At the HSE06 ΔSCF on r2SCAN geometries level, an In atom (with a share of the trapped electrons; neighbours O at 2.09, 2.26 and 2.32 Å; nearest metal Zn at 2.60 Å; 3.84 Å from the defect) at interstitial H (charge -1; as a hydroxyl; nearest metals Ga at 2.4 Å, Zn at 2.5 Å, In at 2.6 Å, Zn at 2.7 Å and Ga at 3.1 Å) in a-In–Ga–Zn–O with cation ratio In:Ga:Zn = 2:1:1 (remark: not checked against measurements; a learned potential made the glass; metals trap two of the electrons, and in HSE06 such forms are almost never as stable as charge +1; includes a lasting rearrangement of the glass; without the cell's charged background, about 0.2 eV higher per unit of positive charge) shows an In 3d XPS binding energy shift vs. the mean over In atoms in the defect-free film of -0.03 eV.